Computed values

- In5Sn6Sr4 (Cmc21): DFT (r2SCAN) states at the Fermi level 0.26 per eV per atom
- Ac3N5Pa2S2 (I4/mmm): r²SCAN shifted to the HSE06 gap theoretical onset above band gap 1.23 eV, onset of direct absorption at 10 per μm 4.01 eV, direct absorption at 589 nm 0.021 per μm, efficiency of an ideal solar cell 0.5 μm thick by direct absorption 4.3 %
- Ag6F8Hg (R-3): DFT (r2SCAN) electron mass (in the ab plane) 0.40 m_e, electron mass (along c) 0.55 m_e
- CoNSr2Zn (P4/mmm): DFT (r2SCAN) nearest neighbours (Co–N) 1.79 Å, nearest neighbours (Sr–N) 2.72 Å, nearest neighbours (Sr–Zn) 3.26 Å
- Be17Hf2 (R-3m): DFT (r2SCAN) states at the Fermi level 0.16 per eV per atom
- RbBi(SO4)2 (R-3): DFT (r2SCAN) electrons per atom (filled shells, S 3p) 1.2, band centre from the valence band top (filled shells, S 3p) -6.08 eV, electrons per atom (filled shells, O 2p) 4.9, band centre from the valence band top (filled shells, O 2p) -2.91 eV
- Cl5Fr4Na (R-3m): r²SCAN+rVV10 nearest neighbours (Na–Cl) 3.01 Å, nearest neighbours (Fr–Cl) 3.49 Å
- BaSrCu3CmO7 (Pmm2): r²SCAN+U plasma frequency 1.84 eV, rms Fermi velocity 2.92 ×10⁵ m/s, resistivity times mean free path 50.8 ×10⁻¹⁶ Ω m², lowest plasma frequency 0.23 eV, highest plasma frequency 3.04 eV, resistivity times mean free path along best axis 21.1 ×10⁻¹⁶ Ω m²
- CoI12Tb7 (R-3): r²SCAN+rVV10 (remark: 4f levels left out) energy above hull 0.0 meV/atom, density 6.15 g/cm³, formation energy with spin-orbit coupling -1.400 eV/atom
- Ca3Mn2O8Sr (P4mm): r²SCAN+U nearest neighbours (Mn–O) 1.86 Å, nearest neighbours (Ca–O) 2.26 Å, nearest neighbours (Sr–O) 2.40 Å
- Ba5Mo2O10 (Cc): hybrid DFT (HSE06) theoretical band gap 1.83 eV
- A15 GaNb3 (Pm-3n): DFT (r2SCAN) nearest neighbours (Nb–Nb) 2.58 Å, nearest neighbours (Nb–Ga) 2.89 Å
- Ga4Y3Zn7 (C2/m): DFT (r2SCAN) elastic constant (C11) 181 GPa, elastic constant (C12) 47.1 GPa, elastic constant (C13) 25.5 GPa, elastic constant (C22) 172 GPa, elastic constant (C23) 58.1 GPa, elastic constant (C33) 162 GPa
- AgTe4Y5 (I4/m): r²SCAN+rVV10 wavelength (dip in reflectance) 480 nm, reflectance (dip in reflectance) 23 %
- CaIn5Zn (P4/mmm): DFT (r2SCAN) quadrupole coupling size (Zn) 0.403 MHz, highest NQR line (Zn) 0.121 MHz
- SrCo2Ga2 (I4/mmm): DFT (r2SCAN) colour CIELAB (L*) 77, colour CIELAB (a*) -1, colour CIELAB (b*) 2, colour CIELAB (C*) 2
- Ag4In2LaMg (R-3m): DFT (r2SCAN) interband ε2 (3 eV) 12, interband ε2 (5 eV) 4.7
- Ba4Br10Pb (Immm): r²SCAN+rVV10 energy above hull 32 meV/atom, cohesive energy 4.01 eV/atom, density 4.72 g/cm³, formation energy with spin-orbit coupling -2.201 eV/atom
- MgSmTl (P-62m): DFT (r2SCAN) nearest neighbours (Mg–Tl) 2.95 Å, nearest neighbours (Sm–Tl) 3.26 Å
- Ba2AlTaO6 (Fm-3m): r²SCAN shifted to the HSE06 gap onset of direct absorption at 10 per μm 5.69 eV, direct absorption at 589 nm 0.00 per μm, efficiency of an ideal solar cell 0.5 μm thick by direct absorption 0.0 %
- AcAgO8Se2 (P-1): DFT (r2SCAN) mean Bader basin volume (Ag) 18.8 Å³, mean Bader basin volume (Ac) 20.7 Å³, mean Bader basin volume (Se) 8.3 Å³, mean Bader basin volume (O) 14.8 Å³
- K4FeNp3O12 (Im-3m): DFT (r2SCAN) states at Fermi level with spin-orbit coupling 0.39 per eV per atom
- BaGe3Pd (I4mm): DFT (r2SCAN) interband ε2 (3 eV) 14, interband ε2 (5 eV) 7.3
- B3LaMgO7 (Cmme): DFT (r2SCAN) mean Bader charge (La) 2.26 e, mean Bader charge (Mg) 1.76 e, mean Bader charge (B) 2.43 e, mean Bader charge (O) -1.61 e